First-principles data

With DFT-r2SCAN, we obtain for AgRu₂La₅ [I4/mcm, #140] a Fermi-level DOS projected onto La 5d orbitals (per eV per La atom) of 0.84, a Fermi-level DOS projected onto La 4f orbitals (per eV per La atom) of 0.083, a Fermi-level DOS projected onto Ru 4d orbitals (per eV per Ru atom) of 0.23 and a Fermi-level DOS projected onto Ag 4d orbitals (per eV per Ag atom) of 0.032.
With DFT-r2SCAN, we obtain for InHfRu₂ [Fm-3m, #225] a Fermi-level DOS projected onto Ru 4d orbitals (per eV per Ru atom) of 1.23, a Fermi-level DOS projected onto Hf 5d orbitals (per eV per Hf atom) of 0.50, a Fermi-level DOS projected onto In 5s orbitals (per eV per In atom) of 0.12 and a Fermi-level DOS projected onto In 5p orbitals (per eV per In atom) of 0.49.
Calculations on Al₄PdRhSc₂ [Amm2, #38] with DFT-r2SCAN yield a Fermi-level DOS projected onto Sc 3d orbitals (per eV per Sc atom) of 0.97, a Fermi-level DOS projected onto Rh 4d orbitals (per eV per Rh atom) of 0.34, a Fermi-level DOS projected onto Pd 4d orbitals (per eV per Pd atom) of 0.15 and a Fermi-level DOS projected onto Al 3p orbitals (per eV per Al atom) of 0.39.
Calculations on Zn₆LaCa₅ [Cmmm, #65] with DFT-r2SCAN yield a Fermi-level DOS projected onto Ca 3d orbitals (per eV per Ca atom) of 0.59, a Fermi-level DOS projected onto La 5d orbitals (per eV per La atom) of 1.11, a Fermi-level DOS projected onto La 4f orbitals (per eV per La atom) of 0.16 and a Fermi-level DOS projected onto Zn 3d orbitals (per eV per Zn atom) of 0.006.
Calculations on RuAg₂KBr₈ [P-1, #2] with r2SCAN+rVV10 yield a Fermi-level DOS projected onto Ag 4d orbitals (per eV per Ag atom) of 0.63, a Fermi-level DOS projected onto Ru 4d orbitals (per eV per Ru atom) of 0.61 and a Fermi-level DOS projected onto Br 4p orbitals (per eV per Br atom) of 0.47.
With DFT-r2SCAN, we obtain for Sn₃GaPd [C2/m, #12] a Fermi-level DOS projected onto Pd 4d orbitals (per eV per Pd atom) of 0.14, a Fermi-level DOS projected onto Ga 4s orbitals (per eV per Ga atom) of 0.082, a Fermi-level DOS projected onto Ga 4p orbitals (per eV per Ga atom) of 0.21, a Fermi-level DOS projected onto Sn 5s orbitals (per eV per Sn atom) of 0.082 and a Fermi-level DOS projected onto Sn 5p orbitals (per eV per Sn atom) of 0.26.
With DFT-r2SCAN, we obtain for AuPd₃Sr₄ [Pmm2, #25] a Fermi-level DOS projected onto Sr 4d orbitals (per eV per Sr atom) of 0.35, a Fermi-level DOS projected onto Pd 4d orbitals (per eV per Pd atom) of 0.078 and a Fermi-level DOS projected onto Au 5d orbitals (per eV per Au atom) of 0.028.
With DFT-r2SCAN, we obtain for Ag₃Sc₂La₃ [Immm, #71] a Fermi-level DOS projected onto La 5d orbitals (per eV per La atom) of 1.11, a Fermi-level DOS projected onto La 4f orbitals (per eV per La atom) of 0.12, a Fermi-level DOS projected onto Sc 3d orbitals (per eV per Sc atom) of 1.03 and a Fermi-level DOS projected onto Ag 4d orbitals (per eV per Ag atom) of 0.070.
Calculations on Ag₇Ca₃Ge₄ [C2/m, #12] with DFT-r2SCAN yield a Fermi-level DOS projected onto Ca 3d orbitals (per eV per Ca atom) of 0.30, a Fermi-level DOS projected onto Ag 4d orbitals (per eV per Ag atom) of 0.067, a Fermi-level DOS projected onto Ge 4s orbitals (per eV per Ge atom) of 0.027 and a Fermi-level DOS projected onto Ge 4p orbitals (per eV per Ge atom) of 0.61.
With DFT-r2SCAN, we obtain for AgZrMg₂ [P4/mmm, #123] a Fermi-level DOS projected onto Zr 4d orbitals (per eV per Zr atom) of 1.14 and a Fermi-level DOS projected onto Ag 4d orbitals (per eV per Ag atom) of 0.027.
With DFT-r2SCAN, we obtain for MnV₃Hf₂ [R-3m, #166] a Fermi-level DOS projected onto Hf 5d orbitals (per eV per Hf atom) of 0.80, a Fermi-level DOS projected onto V 3d orbitals (per eV per V atom) of 0.85 and a Fermi-level DOS projected onto Mn 3d orbitals (per eV per Mn atom) of 0.20.
With DFT-r2SCAN, we obtain for TiPd3Al2 [P4/mmm] a Fermi-level DOS projected onto Ti 3d orbitals (per eV per Ti atom) of 1.34, a Fermi-level DOS projected onto Pd 4d orbitals (per eV per Pd atom) of 0.28 and a Fermi-level DOS projected onto Al 3p orbitals (per eV per Al atom) of 0.30.
Calculations on HfCeLi₂Se₄ [P2/m, #10] with DFT-r2SCAN yield a Fermi-level DOS projected onto Ce 5d orbitals (per eV per Ce atom) of 0.53, a Fermi-level DOS projected onto Ce 4f orbitals (per eV per Ce atom) of 0.53, a Fermi-level DOS projected onto Hf 5d orbitals (per eV per Hf atom) of 1.50 and a Fermi-level DOS projected onto Se 4p orbitals (per eV per Se atom) of 0.081.
Calculations on Pd₂V₂C [R-3m, #166] with DFT-r2SCAN yield a Fermi-level DOS projected onto V 3d orbitals (per eV per V atom) of 1.65, a Fermi-level DOS projected onto Pd 4d orbitals (per eV per Pd atom) of 0.61 and a Fermi-level DOS projected onto C 2p orbitals (per eV per C atom) of 0.055.
With DFT-r2SCAN, we obtain for Sn₆ScPu [P4/mmm, #123] a Fermi-level DOS projected onto Pu 6d orbitals (per eV per Pu atom) of 0.35, a Fermi-level DOS projected onto Pu 5f orbitals (per eV per Pu atom) of 2.07, a Fermi-level DOS projected onto Sc 3d orbitals (per eV per Sc atom) of 0.58, a Fermi-level DOS projected onto Sn 5s orbitals (per eV per Sn atom) of 0.066 and a Fermi-level DOS projected onto Sn 5p orbitals (per eV per Sn atom) of 0.29.
With DFT-r2SCAN, we obtain for PtPd₃Ba₄ [Pmm2, #25] a Fermi-level DOS projected onto Ba 5d orbitals (per eV per Ba atom) of 0.11, a Fermi-level DOS projected onto Pd 4d orbitals (per eV per Pd atom) of 0.042 and a Fermi-level DOS projected onto Pt 5d orbitals (per eV per Pt atom) of 0.047.
Calculations on Ga4Al3 [C2/m] with DFT-r2SCAN yield a Fermi-level DOS projected onto Ga 4s orbitals (per eV per Ga atom) of 0.096, a Fermi-level DOS projected onto Ga 4p orbitals (per eV per Ga atom) of 0.25 and a Fermi-level DOS projected onto Al 3p orbitals (per eV per Al atom) of 0.22.
With DFT-r2SCAN, we obtain for Au₇MgBa₂ [P-4m2, #115] a Fermi-level DOS projected onto Ba 5d orbitals (per eV per Ba atom) of 0.61 and a Fermi-level DOS projected onto Au 5d orbitals (per eV per Au atom) of 0.084.
Calculations on CoSbTe₃ [Pnma, #62] with r2SCAN+rVV10 yield a Fermi-level DOS projected onto Co 3d orbitals (per eV per Co atom) of 0.064, a Fermi-level DOS projected onto Sb 5s orbitals (per eV per Sb atom) of 0.001, a Fermi-level DOS projected onto Sb 5p orbitals (per eV per Sb atom) of 0.034, a Fermi-level DOS projected onto Te 5s orbitals (per eV per Te atom) of 0.003 and a Fermi-level DOS projected onto Te 5p orbitals (per eV per Te atom) of 0.017.
Calculations on Zn₂La₃ [I4/mmm, #139] with DFT-r2SCAN yield a Fermi-level DOS projected onto La 5d orbitals (per eV per La atom) of 1.10, a Fermi-level DOS projected onto La 4f orbitals (per eV per La atom) of 0.12 and a Fermi-level DOS projected onto Zn 3d orbitals (per eV per Zn atom) of 0.015.
With DFT-r2SCAN, we obtain for Sr2Cu4GeSi3 [P-4m2] a Fermi-level DOS projected onto Sr 4d orbitals (per eV per Sr atom) of 0.35, a Fermi-level DOS projected onto Cu 3d orbitals (per eV per Cu atom) of 0.14, a Fermi-level DOS projected onto Ge 4s orbitals (per eV per Ge atom) of 0.079, a Fermi-level DOS projected onto Ge 4p orbitals (per eV per Ge atom) of 0.33 and a Fermi-level DOS projected onto Si 3p orbitals (per eV per Si atom) of 0.51.
With r2SCAN+rVV10, we obtain for Nb2NiSeS4 [Cmcm] a Fermi-level DOS projected onto Ni 3d orbitals (per eV per Ni atom) of 0.29, a Fermi-level DOS projected onto Nb 4d orbitals (per eV per Nb atom) of 0.41, a Fermi-level DOS projected onto Se 4p orbitals (per eV per Se atom) of 0.12 and a Fermi-level DOS projected onto S 3p orbitals (per eV per S atom) of 0.085.
With DFT-r2SCAN, we obtain for FePdCu [P21/m] a Fermi-level DOS projected onto Fe 3d orbitals (per eV per Fe atom) of 0.56, a Fermi-level DOS projected onto Pd 4d orbitals (per eV per Pd atom) of 0.23 and a Fermi-level DOS projected onto Cu 3d orbitals (per eV per Cu atom) of 0.090.
With r2SCAN+rVV10, we obtain for La₄ON₂ [R-3m, #166] a Fermi-level DOS projected onto La 5d orbitals (per eV per La atom) of 0.45, a Fermi-level DOS projected onto La 4f orbitals (per eV per La atom) of 0.061, a Fermi-level DOS projected onto O 2p orbitals (per eV per O atom) of 0.023 and a Fermi-level DOS projected onto N 2p orbitals (per eV per N atom) of 0.075.